DFT results

According to HSE06 hybrid DFT, Ba$_{3}$Au$_{3}$Ag$_{2}$ (110) (space group Cmcm, orthorhombic) (thickness t = 8.8 Å) has a computed VBM–CBM gap of 0.0 eV.

At the rMS-RPBEl level, the (110) surface of Ag4SbSe4 (space group C2/m) (14.7 Å film) shows a computed VBM–CBM gap of 0.0 eV.

At the HSE12 level, ordered In$_{0.2}$Al$_{0.8}$P$_{0.2}$Sb$_{0.8}$ (100) (space group I$\bar{4}$, tetragonal) (thickness t = 14.4 Å) shows a computed VBM–CBM gap of 1.1 eV.

At the r²SCAN+D3(BJ)-ATM level, Ba$_{2}$Cu$_{2}$BiS$_{5}$ (010) (space group C2/m, monoclinic) (thickness t = 6.0 Å) shows a computed VBM–CBM gap of 0.0 eV.

According to HISS+SOC, MgHg$_{2}$SeTe$_{2}$ (010) (space group Cm, monoclinic) (thickness t = 6.8 Å) has a computed VBM–CBM gap of 2.2 eV.

At the DFT (PBEsol) level, Ti3Co4Al (space group Fmmm) shows a computed VBM–CBM gap of 0.0 eV.

According to DFT (PBEsol), MoCr$_{4}$ (101) (space group I4/m, tetragonal) (thickness t = 10.6 Å) has a computed VBM–CBM gap of 0.0 eV.

At the HSE06 hybrid DFT level, Pr$_{2}$NBi (space group P4/nmm, tetragonal) shows a computed VBM–CBM gap of 0.0 eV.

According to HSE06 hybrid DFT, a sheet of Cu$_{2}$MoSe$_{4}$ (space group I$\bar{4}$2m, tetragonal) (layer number N = 1) has a computed VBM–CBM gap of 1.7 eV.

According to HSE12, the (110) surface of MnN (space group I4/m) (10.5 Å film) (remark: doubtful) has a computed VBM–CBM gap of 0.3 eV.

According to HSE12s, a (110) film of GdPdBi (t ≈ 12 Å, outermost Gd atoms replaced with Y) has a computed VBM–CBM gap of 0.0 eV.

According to HISS, Sr$_{2}$AgGa (010) (space group Amm2, orthorhombic) (thickness t = 4.5 Å) has a computed VBM–CBM gap of 0.0 eV.

At the optPBE-vdW level, Hf2AgPdCu2 (space group I4/mmm) shows a computed VBM–CBM gap of 0.0 eV.

At the HSE06 hybrid DFT level, a (010) film of CuInS$_{2}$ (~8 Å thick, indexed on the ordered crystal's axes) shows a computed VBM–CBM gap of 1.8 eV.

According to DFT-LDA, PbSnSe$_{2}$ (100) (space group Cmmm, orthorhombic) (thickness t = 10.6 Å) has a computed VBM–CBM gap of 0.0 eV.

At the HSE06 hybrid DFT level, BaAg$_{2}$SnS$_{3}$Se (space group P1, triclinic) shows a computed VBM–CBM gap of 1.2 eV.

According to HSE12, a (11-20) film of KScSe$_{2}$ (around 14 Å in thickness, indices relative to the ordered structure's axes, outermost K exchanged for Cs) has a computed VBM–CBM gap of 2.7 eV.

According to HSE06 hybrid DFT, BaCaSnAsP (space group Cmc2$_{1}$, orthorhombic) has a computed VBM–CBM gap of 1.1 eV.

At the HISS+SOC level, LiBaGaP$_{2}$ (110) (space group C2/m, monoclinic) (thickness t = 7.6 Å) shows a computed VBM–CBM gap of 1.8 eV.

At the r2SCAN meta-GGA level, CuZn$_{2}$P$_{2}$O$_{8}$ (001) (space group P$\bar{1}$, triclinic) (thickness t = 18.4 Å) shows a computed VBM–CBM gap of 1.6 eV.

According to HSE06+D3, a sheet of Mg$_{2}$SeI$_{2}$ (space group P$\bar{3}$m1, trigonal) (3L) has a computed VBM–CBM gap of 3.4 eV.

At the rVV10 level, ZrSn$_{3}$Se$_{8}$ (space group P2/m, monoclinic) (remark: doubtful: it relaxed to a cell whose proportions differ from the given one's by over 8%) shows a computed VBM–CBM gap of 0.0 eV.

At the HSE06 hybrid DFT level, LaZnAl (space group C2/m, monoclinic) shows a computed VBM–CBM gap of 0.0 eV.

At the rev-vdW-DF2 level, ZnGaBi (space group F$\bar{4}$3m, cubic) shows a computed VBM–CBM gap of 0.0 eV.

At the HSE06 hybrid DFT level, Pd$_{6}$Ge$_{2}$Sb (10$\bar{1}$0) (space group P$\bar{6}$2m, hexagonal) (thickness t = 12.3 Å) shows a computed VBM–CBM gap of 0.0 eV.

According to r2SCAN meta-GGA, the (001) surface of BaPdZn2 (space group Cmcm) (7.6 Å film) has a computed VBM–CBM gap of 0.0 eV.

According to DFT-LDA, IrNi3Cu2 (space group P-3m1) has a computed VBM–CBM gap of 0.0 eV.

According to DFT-LDA, VSnO$_{4}$ (110) (space group I4$_{1}$md, tetragonal) (thickness t = 6.9 Å) has a computed VBM–CBM gap of 0.0 eV.

According to HSEsol, KHBr$_{2}$ (11$\bar{2}$0) (space group P6$_{3}$/mmc, hexagonal) (thickness t = 12.8 Å) has a computed VBM–CBM gap of 5.5 eV.

At the HISS level, FrVTe$_{2}$ (space group C2/c, monoclinic) shows a computed VBM–CBM gap of 0.3 eV.

At the HLE17 level, MoPAs (110) (space group C2/m, monoclinic) (thickness t = 8.9 Å) shows a computed VBM–CBM gap of 0.0 eV.

According to rMS-RPBEl, Zr$_{8}$Si (001) (space group I4/mmm, tetragonal) (thickness t = 8.4 Å) has a computed VBM–CBM gap of 0.0 eV.